Calculated properties

With PBEsol on r2SCAN+rVV10 geometries, we obtain for a shorted capacitor of polar (Pca21) Hf0.5Zr0.5O2 (001) between Mo(110) electrodes (8 cation planes thick, ordered alloy, bcc Mo strained to fit the film, abrupt single-domain model, polarization counted from cubic fluorite, with 1/2 N added for each outermost cation at its top interface, polarized toward the top interface) (remark: not checked against measurements) a through-thickness electric field in the film (positive along P, negative against it) of -0.3 MV/cm.
With TASK on r2SCAN+rVV10 geometries, we obtain for a shorted capacitor of polar (Pca21) HfO2 (001) between W-ended WN(0001) electrodes (8 cation planes thick, NiAs-type WN strained to fit the film, abrupt single-domain model, polarization counted from cubic fluorite) (remark: not checked against measurements; the electrode is strained by up to 6.7%) a through-thickness electric field in the film (positive along P, negative against it) of 2.7 MV/cm.
With PBEsol on r2SCAN+rVV10 geometries, we obtain for a shorted capacitor of polar (Pca21) Hf0.5Zr0.5O2 (001) between Si-ended CoSi2(001) electrodes (16 cation planes thick, ordered alloy, fluorite-type CoSi2 strained to fit the film, abrupt single-domain model, polarization counted from cubic fluorite) (remark: not checked against measurements; the electrode is strained by up to 5.1%) a through-thickness electric field in the film (positive along P, negative against it) of 0.0 MV/cm.
With RPBE on r2SCAN+rVV10 geometries, we obtain for a wurtzite AlN(0001) film sandwiched between Hf-terminated HfN(111) electrodes under short-circuit conditions (sharp-interface monodomain model, 8 cation planes, HfN (NaCl prototype, Fm-3m) strained to the film's in-plane cell) (remark: not checked against measurements) a through-thickness electric field in the film (positive along P, negative against it) of 8.9 MV/cm.
With PBEsol on r2SCAN+rVV10 geometries, we obtain for tetragonal-phase (P4mm) PbTiO₃(001) with RuO₂-terminated SrRuO₃(001) top and bottom contacts shorted together (t_FE = 25 cation layers, PbO-terminated, cubic perovskite SrRuO₃ strained to the FE lattice, sharp interfaces, single domain) (remark: not checked against measurements; carriers spilled into the film in r2SCAN+rVV10, so barriers and fields reflect a pinned band edge, not the interface) a through-thickness electric field in the film (positive along P, negative against it) of -2.4 MV/cm.
With LDA on r2SCAN+rVV10 geometries, we obtain for a shorted metal-ferroelectric-metal structure of Pca2_1 Hf₀.₅Zr₀.₅O₂(001) with W(110) as top and bottom electrodes (8 cation planes thick, ordered alloy, bcc W strained to fit the film, abrupt single-domain model, polarization counted from cubic fluorite, with 1 O added for each outermost cation at its top interface, polarized toward the top interface) (remark: not checked against measurements) a through-thickness electric field in the film (positive along P, negative against it) of -0.2 MV/cm.
Calculations on the Ta(111)/wz-AlN(0001)/Ta(111) heterostructure under short-circuit conditions (8-cation-layer monodomain film, abrupt interfaces, body-centered cubic tantalum strained to match) with PBEsol on r2SCAN+rVV10 geometries (remark: not checked against measurements; an electrode reconstructed) yield a through-thickness electric field in the film (positive along P, negative against it) of 0.4 MV/cm.
Calculations on a shorted FeCAP made of (001)-oriented Pca21 ZrO₂ and (0001)-oriented, molybdenum-terminated MoN electrodes (8 cation layers, mismatch taken up by straining the NiAs-type MoN, abrupt interfaces, no domain walls, P = 0 taken at cubic fluorite) with PBEsol on r2SCAN+rVV10 geometries (remark: not checked against measurements; the electrode is strained by up to 7.6%) yield a through-thickness electric field in the film (positive along P, negative against it) of 3.8 MV/cm.
With RPBE on r2SCAN+rVV10 geometries, we obtain for a short-circuited Al(001)/PbZr₀.₅Ti₀.₅O₃(001)/Al(001) capacitor with a tetragonal P4mm film (17 cation planes thick, ending in PbO, ordered alloy, fcc Al strained to fit the film, abrupt single-domain model) (remark: not checked against measurements; an electrode reconstructed) a through-thickness electric field in the film (positive along P, negative against it) of -2.1 MV/cm.
With TASK on r2SCAN+rVV10 geometries, we obtain for a shorted capacitor of wurtzite Al0.67Sc0.33N (0001) between Ti-ended TiN(111) electrodes (8 cation planes thick, ordered alloy with zigzag chains of the rarer cation, rock-salt TiN strained to fit the film, single domain, with 1/3 N added for each outermost cation at its top interface, polarized away from the top interface) (remark: not checked against measurements; the electrode is strained by up to 5.6%; an interface reacted; carriers spilled into the film in r2SCAN+rVV10, so barriers and fields reflect a pinned band edge, not the interface) a through-thickness electric field in the film (positive along P, negative against it) of 13.5 MV/cm.
With r2SCAN+rVV10, we obtain for a TiN/Hf₀.₅Zr₀.₅O₂/TiN capacitor (polar Pca2_1 (001) film, (110) electrodes, short-circuited) (film thickness 8 cation planes, ordered cation arrangement, misfit strain taken up by rock-salt TiN, sharp interfaces, no domain walls, P measured from cubic fluorite) (remark: not checked against measurements) a through-thickness electric field in the film (positive along P, negative against it) of -6.3 MV/cm.
With PBEsol on r2SCAN+rVV10 geometries, we obtain for a shorted capacitor of tetragonal (P4mm) BaTiO3 (001) between Rh-ended RhAl(001) electrodes (17 cation planes thick, ending in BaO, CsCl-type RhAl strained to fit the film, abrupt single-domain model) (remark: not checked against measurements; the electrode is strained by up to 5.7%) a through-thickness electric field in the film (positive along P, negative against it) of 0.3 MV/cm.
With TASK on r2SCAN+rVV10 geometries, we obtain for the Pt(111)/wz-Al₀.₆₇Sc₀.₃₃N(0001)/Pt(111) heterostructure under short-circuit conditions (film: 16 cation layers, single domain, alloy ordering: zigzag minority-cation chains, electrodes: FCC Pt strained to film, interfaces: abrupt) (remark: not checked against measurements) a through-thickness electric field in the film (positive along P, negative against it) of 0.9 MV/cm.
Calculations on tetragonal-phase (P4mm) BaTiO₃(001) with SrO-terminated SrRuO₃(001) top and bottom contacts shorted together (t_FE = 25 cation layers, TiO₂-terminated, cubic perovskite SrRuO₃ strained to the FE lattice, sharp interfaces, single domain) with TASK on r2SCAN+rVV10 geometries (remark: not checked against measurements; a band edge is near the Fermi level in r2SCAN+rVV10, so carriers may spill into the film) yield a through-thickness electric field in the film (positive along P, negative against it) of -2.1 MV/cm.
Calculations on a (001)-oriented ferroelectric BaTiO₃ film (P4mm) sandwiched between short-circuited ruthenium-terminated RuAl(001) electrodes (16 cation planes thick, ending in TiO2 below and BaO above, CsCl-type RuAl strained to fit the film, abrupt single-domain model, polarized away from the top interface) with LDA on r2SCAN+rVV10 geometries (remark: not checked against measurements; the electrode is strained by up to 5.9%; carriers spilled into the film in r2SCAN+rVV10, so barriers and fields reflect a pinned band edge, not the interface) yield a through-thickness electric field in the film (positive along P, negative against it) of 0.1 MV/cm.
With TASK on r2SCAN+rVV10 geometries, we obtain for a short-circuited SrMoO₃(001)/wurtzite Al₀.₆₇Sc₀.₃₃N(0001)/SrMoO₃(001) capacitor with SrO-terminated electrodes (8 cation planes thick, ordered alloy with zigzag chains of the rarer cation, cubic perovskite SrMoO3 strained to fit the film, abrupt single-domain model) (remark: not checked against measurements; an electrode reconstructed; sensitive to spin; carriers spilled into the film in r2SCAN+rVV10, so barriers and fields reflect a pinned band edge, not the interface) a through-thickness electric field in the film (positive along P, negative against it) of -18.8 MV/cm.